Computed values

1. diamond cubic Si [Fd-3m], Ag on Si's site next to interstitial H, charge +1, spin 1/2, about C1 symmetry, nucleus: Si with 4 Si at 2.35 to 2.36 Å, 3.75 Å from the atom with the most spin: hybrid DFT (HSE06) (remark: the isotropic part lacks core polarization) isotropic ²⁹Si hyperfine coupling a -19.3 MHz, axial ²⁹Si hyperfine coupling b (A∥ = a + 2b) -5.00 MHz